DFT results

A surface O atom (bonded to 2 Al, and to Si of the adsorbate; 0.3 Å below the adsorbate-free surface's top heavy atom; one of 2 alike) beside reacted SiCl4 (split into Cl2Si (on O) and 2 × Cl (on Al)) on clean amorphous Al₂O₃ surface (coverage 0.90 per nm²) was studied in r²SCAN on r²SCAN+rVV10 geometries (remark: one small patch, and a learned potential made the glass; other products may be lower), where its ground-state partial charge on O from Bader analysis equals -1.66 e and its final-state Bader charge of O, including the core-hole charge equals -0.97 e.

Within r²SCAN on r²SCAN+rVV10 geometries, a surface O atom (bonded to H and 2 La, and to Hf of the adsorbate; level with the adsorbate-free surface's top heavy atom) beside the adsorbed product of the step O-H* + O-Hf(NMe2)3* → (O)2Hf(NMe2)2* + HNMe2 (earlier: Hf(NMe2)4 binds at O-H and loses NMe2 as HNMe2) on (0001)-oriented hexagonal La₂O₃ with a hydroxylated surface carrying 10.0 OH sites per nm² (coverage 0.83 per nm²) (remark: one of several forms of this termination; the surface is metastable, as it has a lower form; the product may have lower forms) is found to have a ground-state partial charge on O from Bader analysis of -1.36 e.

Within r²SCAN, an excess oxygen atom in a-Ta₄N₅ (in one cell, at the highest saddle of the easiest endless path, with nearby atoms Ta 1.96, Ta 2.05, Ta 2.11, N 2.15 Å away) (remark: a learned potential made the glass) is found to have a Bader charge QB of oxygen of -1.20 e, an approximate partial volume of O of 8.9 Å^3 and a displacement of the most displaced host atom (N) of 0.47 Å.

A surface O atom (bonded to Ir, and to Si of the adsorbate; 0.8 Å above the adsorbate-free surface's top heavy atom) beside reacted Si(OEt)4 (split into C6H15O3Si (on Ir and O) and C2H5O (on Ir)) on Ir(111)-(2×2) with 0.25 ML of O in fcc sites (coverage 0.98 per nm²) was studied in r²SCAN on r²SCAN+rVV10 geometries (remark: other products may be lower), where its ground-state partial charge on O from Bader analysis equals -1.30 e and its final-state Bader charge of O, including the core-hole charge equals -0.82 e.

Within r²SCAN on r²SCAN+rVV10 geometries, a surface O atom (bonded to 2 Hf, and to Si of the adsorbate; level with the adsorbate-free surface's top heavy atom) beside the adsorbed product of the step SiMe3Cl → SiMe3* + Cl* on clean monoclinic HfO₂(-111) surface (coverage 0.76 per nm²) (remark: the product may have lower forms) is found to have a ground-state partial charge on O from Bader analysis of -1.49 e and a final-state Bader charge of O, including the core-hole charge of -0.88 e.

Within r²SCAN, a S substitutional on O (S_O) in monoclinic ZrO₂ [P2₁/c] (charge +2, on the O site with 3 Zr at 2.05 to 2.16 Å) is found to have an atoms-in-molecules (AIM) charge of one oxygen atom 4.0 Å from the defect's center of -1.34 e, an atoms-in-molecules (AIM) charge of one oxygen atom 4.2 Å from the defect's center of -1.34 e, an atoms-in-molecules (AIM) charge of one oxygen atom 4.3 Å from the defect's center of -1.34 e and an atoms-in-molecules (AIM) charge of one oxygen atom 4.6 Å from the defect's center of -1.34 e.

Within r²SCAN on r²SCAN+rVV10 geometries, a surface O atom (bonded to H and Si, and to Hf of the adsorbate; donating an H bond to O; level with the adsorbate-free surface's top heavy atom) beside the adsorbed product of the step O-H* + HfCl4 → O-HfCl3* + HCl on α-cristobalite SiO2(101) with 4.9 single silanols per nm² (coverage 0.61 per nm²) (remark: the product may have lower forms) is found to have a ground-state partial charge on O from Bader analysis of -1.49 e and a final-state Bader charge of O, including the core-hole charge of -0.93 e.

An O atom (bonded to S) of intact adsorbed SO2 on clean RuAl(110) (coverage 1.00 per nm²) was studied in r²SCAN on r²SCAN+rVV10 geometries, where its ground-state partial charge on O from Bader analysis equals -1.21 e, its final-state Bader charge of O, including the core-hole charge equals -0.77 e and its core-hole-induced increase in the adsorbate's Bader electron count (overestimates CT) equals 0.82.

Within r²SCAN on r²SCAN+rVV10 geometries, a surface O atom (bonded to 3 Ge; 2.4 Å below the surface's top heavy atom; one of 6 alike) of pristine (110) facet of rutile-type GeO₂ is found to have a ground-state partial charge on O from Bader analysis of -1.30 e and a final-state Bader charge of O, including the core-hole charge of -0.80 e.

Within r²SCAN on r²SCAN+rVV10 geometries, an O atom (in C4H9O; bonded to C, and to 3 Ru of the surface) of reacted butanal (turned into C4H9O (with H from the slab, on Ru)) on Ru(0001) with 1 ML of H in fcc sites (coverage 0.99 per nm²) (remark: other products may be lower) is found to have a ground-state partial charge on O from Bader analysis of -1.04 e, a final-state Bader charge of O, including the core-hole charge of -0.70 e and a core-hole-induced increase in the adsorbate's Bader electron count (overestimates CT) of 0.57.

A vacancy of Ti in anatase TiO2 [I41/amd] (charge -4) was studied in r²SCAN, where its mean Bader charge per atom for 4 O atoms lying 2.0 Å from the defect center equals -1.01 e, its mean Bader charge per atom for 2 O atoms lying 2.3 Å from the defect center equals -1.05 e, its mean Bader charge per atom for 4 Ti atoms lying 2.9 Å from the defect center equals 2.29 e, its mean Bader charge per atom for 4 Ti atoms lying 3.7 Å from the defect center equals 2.28 e and its mean Bader charge per atom for 2 O atoms lying 3.9 Å from the defect center equals -1.18 e.

Within r²SCAN on r²SCAN+rVV10 geometries, a surface O atom (bonded to Ga and In, and to Al of the adsorbate; 0.2 Å below the adsorbate-free surface's top heavy atom) beside reacted AlMe3 (split into C2H6Al (on O and Zn) and CH3 (on In)) on clean amorphous InGaZnO₄ surface (coverage 0.86 per nm²) (remark: one small patch, and a learned potential made the glass; other products may be lower) is found to have a ground-state partial charge on O from Bader analysis of -1.42 e and a final-state Bader charge of O, including the core-hole charge of -0.84 e.

Within r²SCAN, interstitial H next to interstitial H in ZrSiO4 [I41/amd] (charge 0) is found to have a mean Bader charge per atom for 2 O atoms lying 2.1 Å from the defect center of -1.49 e, a mean Bader charge per atom for 2 O atoms lying 2.2 Å from the defect center of -1.48 e, an atoms-in-molecules (AIM) charge of one zirconium atom 2.2 Å from the defect's center of 2.74 e, a mean Bader charge per atom for 2 O atoms lying 2.5 Å from the defect center of -1.48 e, an atoms-in-molecules (AIM) charge of one silicon atom 2.5 Å from the defect's center of 3.18 e and a mean Bader charge per atom for 2 Zr atoms lying 2.8 Å from the defect center of 2.74 e.

Within r²SCAN on r²SCAN+rVV10 geometries, a surface O atom (bonded to 2 H and Zn; donating an H bond to Cl, donating an H bond to O; 0.7 Å above the adsorbate-free surface's top heavy atom) beside reacted SiCl4 (split into Cl3Si (on O) and Cl (on Zn)) on hydroxylated (0001) surface of wurtzite ZnO with 5.6 bridging OH groups per nm² (coverage 0.92 per nm²) (remark: the slab has an unscreened polarization field; other products may be lower) is found to have a ground-state partial charge on O from Bader analysis of -1.33 e and a final-state Bader charge of O, including the core-hole charge of -1.07 e.

Within r²SCAN, an Al substitutional on Hf paired with an Al substitutional on Hf (Al_Hf–Al_Hf) in ordered Hf₀.₅Zr₀.₅O₂ [Pc] (polar orthorhombic phase, Hf and Zr in alternate (001) planes, charge -2) is found to have a mean Bader charge per atom for 2 O atoms lying 2.8 Å from the defect center of -1.43 e, an atoms-in-molecules (AIM) charge of one oxygen atom 2.9 Å from the defect's center of -1.42 e, an atoms-in-molecules (AIM) charge of one oxygen atom 3.2 Å from the defect's center of -1.42 e, an atoms-in-molecules (AIM) charge of one zirconium atom 3.4 Å from the defect's center of 2.66 e, an atoms-in-molecules (AIM) charge of one oxygen atom 3.5 Å from the defect's center of -1.31 e and an average Bader charge of 2 O atoms 3.7 Å from the defect center (lower-valued of 2 types at that distance) of -1.41 e.

Within r²SCAN, an O atom (bonded to 3 Hf at 2.03 to 2.16 Å; 2.2 Å from the defect's centre; 4.1 Å into the amorphous HfO2 from the electrode's outer plane) at an O vacancy (4.2 Å into the amorphous HfO2 from the electrode's outer plane) in a stack of TiN(001)/a-HfO₂/TiN(001) stack with 5.2 extra O atoms per nm² (remark: one small model of the interface; the stack has a lower, rebuilt form; includes a wider rearrangement of the stack) is found to have a Bader partial charge q of oxygen (ground state) of -1.35 e and an electron gain Δn at the core-hole site (bands within ~1 eV of EF) of 0.00.

Within r²SCAN, a H interstitial defect paired with an O monovacancy (Hᵢ–V_O) in beta-Ga₂O₃ [C2/m] (charge +1, on the O site with 3 Ga at 1.84 to 1.94 Å, atom: O with 4 Ga at 1.92 to 2.08 Å, 2.5 Å from the defect) (remark: the H fills the vacancy) is found to have a ground-state q_Bader(O) of -1.30 e and a Bader charge difference Δq of O (defective minus pristine crystal) of 0.01 e.

A N monovacancy paired with an O substitutional on N (V_N–O_N) in wurtzite AlN [P6₃mc] (charge 0, atom: O with 4 Al at 1.83 to 2.10 Å, part of the defect) was studied in r²SCAN, where its ground-state q_Bader(O) equals -1.78 e.

Within r²SCAN, Zn on Si's site in Si2N2O [Cmc21] (charge -2) is found to have an atoms-in-molecules (AIM) charge of one oxygen atom 1.9 Å from the defect's center of -1.52 e, an atoms-in-molecules (AIM) charge of one nitrogen atom 1.9 Å from the defect's center of -2.19 e, a mean Bader charge per atom for 2 N atoms lying 2.0 Å from the defect center of -2.20 e, a mean Bader charge per atom for 4 Si atoms lying 3.0 Å from the defect center of 3.15 e, a mean Bader charge per atom for 3 Si atoms lying 3.1 Å from the defect center of 3.14 e and a mean Bader charge per atom for 2 N atoms lying 3.2 Å from the defect center of -2.33 e.

An O atom (bonded to 2 H, and to Si of the surface) of intact adsorbed H2O on bare Si(100), with buckled dimers (p(2×2)) (coverage 0.85 per nm²) was studied in r²SCAN on r²SCAN+rVV10 geometries, where its ground-state partial charge on O from Bader analysis equals -1.40 e, its final-state Bader charge of O, including the core-hole charge equals -0.96 e and its core-hole-induced increase in the adsorbate's Bader electron count (overestimates CT) equals 0.40.

Within r²SCAN, a Sr monovacancy (V_Sr) in tetragonal SrTiO₃ [I4/mcm] (charge -2, atom: O with 2 Ti at 1.91 to 1.95 Å and 3 Sr at 2.61 to 2.78 Å, 2.9 Å from the defect) is found to have a ground-state q_Bader(O) of -1.27 e and a Bader charge difference Δq of O (defective minus pristine crystal) of 0.04 e.

Within r²SCAN on r²SCAN+rVV10 geometries, an O atom (in CO; bonded to C, and to 2 W of the surface) of the adsorbed product of the step Mo(CO)6 → Mo(CO)5* + CO* on uncovered (110) face of tungsten (coverage 0.88 per nm²) (remark: the product may have lower forms) is found to have a ground-state partial charge on O from Bader analysis of -1.19 e, a final-state Bader charge of O, including the core-hole charge of -0.78 e and a core-hole-induced increase in the adsorbate's Bader electron count (overestimates CT) of 0.89.

A surface O atom (bonded to Ge, and to Mo of the adsorbate; level with the adsorbate-free surface's top heavy atom) beside the adsorbed product of the step O-H* + MoO2Cl2 → O-MoO2Cl* + HCl on Ge(100)-(2×1):H,OH with one of each on every dimer and all OH along the same edge of the row (coverage 0.78 per nm²) was studied in r²SCAN on r²SCAN+rVV10 geometries (remark: the product may have lower forms), where its ground-state partial charge on O from Bader analysis equals -1.12 e and its final-state Bader charge of O, including the core-hole charge equals -0.71 e.

A Zn substitutional on Y (Zn_Y) in cubic Y₂O₃ (charge -1, on the Y site with 6 O at 2.28 Å, atom: O with 3 Y at 2.22 to 2.29 Å and 1 Zn at 2.27 Å, 2.3 Å from the defect) was studied in r²SCAN, where its ground-state q_Bader(O) equals -1.43 e and its Bader charge difference Δq of O (defective minus pristine crystal) equals 0.04 e.

An O interstitial paired with a Si substitutional on In (Oᵢ–Si_In) in bixbyite In₂O₃ (charge -1, on the In site with 6 O at 2.13 to 2.23 Å, atom: O with 3 In at 2.07 to 2.10 Å and 1 O at 2.68 Å, 3.1 Å from the defect) was studied in r²SCAN, where its ground-state q_Bader(O) equals -1.27 e and its Bader charge difference Δq of O (defective minus pristine crystal) equals 0.02 e.

Within r²SCAN, an O monovacancy (V_O) in tetragonal SnO (charge +2, atom: O with 4 Sn at 2.16 to 2.42 Å, 2.5 Å from the defect) is found to have a ground-state q_Bader(O) of -1.32 e and a Bader charge difference Δq of O (defective minus pristine crystal) of 0.00 e.